DFT results

GGA-PBEsol run on S at the Σ11 (113)[1-10] symmetric tilt grain boundary in bcc Mo, one solute atom per 0.99 nm² (remark: only its sign in r2SCAN was checked against measurements) finished: Rice-Wang change in work of separation per solute atom, solute at its most stable site on either fracture surface (negative if embrittling) = -1.77 eV